Simulation summary

Q: What does B2GP-PLYP-D3(BJ)//ωB97X-D3(BJ) give for the gas-phase ion-pair formation e⁻ + AlH2Et → AlHEt⁺ + H⁻ + e⁻ (remark: not checked against measurements)?
A: The 0 K thermochemical threshold energy is 9.47 eV.

Task: estimate the CCSD(T)//ωB97X-D3(BJ) result for the gas-phase dissociative ionization e⁻ + allyl → C2H3 + CH2⁺ + 2 e⁻ (parent molecule: allyl radical) (remark: not checked against measurements).
Answer: 0 K thermochemical threshold energy 15.59 eV

Q: What does r2SCAN-D4//ωB97X-D3(BJ) give for the gas-phase ion-pair formation e⁻ + SnEt → Sn⁻ + C2H5⁺ + e⁻ (remark: not checked against measurements)?
A: The 0 K thermochemical threshold energy is 8.80 eV.

Task: estimate the PBE0-D3(BJ)//ωB97X-D3(BJ) result for the electron-impact fragmentation of PtCl2(CO) gas into the anion PtCl2⁻ and the cation CO⁺ (remark: not checked against measurements).
Answer: 0 K thermochemical threshold energy 12.31 eV

Task: estimate the B2GP-PLYP-D3(BJ)//ωB97X-D3(BJ) result for the gas-phase ion-pair formation e⁻ + Te(OH)(OMe) → Te(OH)⁻ + OCH3⁺ (rearranged) + e⁻ (remark: not checked against measurements).
Answer: 0 K thermochemical threshold energy 7.79 eV

Task: estimate the B2GP-PLYP-D3(BJ)//ωB97X-D3(BJ) result for the electron-induced heterolytic cleavage LaCl2I → LaClI⁺ + Cl⁻ in the gas phase (remark: not checked against measurements).
Answer: 0 K thermochemical threshold energy 7.61 eV

Q: What does B2GP-PLYP-D3(BJ)//ωB97X-D3(BJ) give for the gas-phase dissociative electron attachment e⁻ + ScMe3 → ScMe2 + CH3⁻ (remark: not checked against measurements)?
A: The 0 K thermochemical threshold energy is 2.91 eV.

Task: estimate the PBE0-D3(BJ)//ωB97X-D3(BJ) result for the gas-phase dissociative electron attachment e⁻ + ZrMe(OMe) → Zr(OMe)⁻ + CH3 (remark: not checked against measurements; a ground state's spin is unsure).
Answer: 0 K thermochemical threshold energy 2.44 eV

Q: What does CCSD(T)//ωB97X-D3(BJ) give for the dissociative (e,2e) ionization of gas-phase Si(NCO) to NCO⁺ and neutral Si (remark: not checked against measurements)?
A: The 0 K thermochemical threshold energy is 16.31 eV.

Q: What does r2SCAN-D4//ωB97X-D3(BJ) give for the gas-phase ion-pair formation e⁻ + BMe2(OAc) → BMe(OAc)⁺ + CH3⁻ + e⁻ (remark: not checked against measurements)?
A: The 0 K thermochemical threshold energy is 9.93 eV.

Task: estimate the CCSD(T)//ωB97X-D3(BJ) result for the reaction GeBrI3(g) + e⁻ → GeI3(g) + Br⁻(g) (remark: not checked against measurements).
Answer: 0 K thermochemical threshold energy -0.34 eV

Q: What does B2GP-PLYP-D3(BJ)//ωB97X-D3(BJ) give for the gas-phase electron-impact dissociative ionization RuF2Cl + e⁻ → F⁺ + RuFCl + 2e⁻ (remark: not checked against measurements)?
A: The 0 K thermochemical threshold energy is 20.70 eV.

Task: estimate the CCSD(T)//ωB97X-D3(BJ) result for the gas-phase DI channel e⁻ + RuO2Br → 2e⁻ + RuO2⁺ + Br (remark: not checked against measurements; some of this molecule's thresholds have a large triples correction).
Answer: 0 K thermochemical threshold energy 12.65 eV

Q: What does PBE0-D3(BJ)//ωB97X-D3(BJ) give for the gas-phase dissociative ionization e⁻ + IrCp(CNMe) → Ir(CNMe)⁺ + Cp + 2 e⁻ (CNMe: methyl isocyanide) (remark: not checked against measurements; a ground state's spin is unsure)?
A: The 0 K thermochemical threshold energy is 10.47 eV.

Task: estimate the B2GP-PLYP-D3(BJ)//ωB97X-D3(BJ) result for the gas-phase dissociative electron attachment e⁻ + AlMe(tBu) → Al(tBu) + CH3⁻ (remark: not checked against measurements).
Answer: 0 K thermochemical threshold energy 1.91 eV

Q: What does B2GP-PLYP-D3(BJ)//ωB97X-D3(BJ) give for the reaction AlHI2(g) + e⁻ → AlI2(g) + H⁻(g) (remark: not checked against measurements)?
A: The 0 K thermochemical threshold energy is 2.76 eV.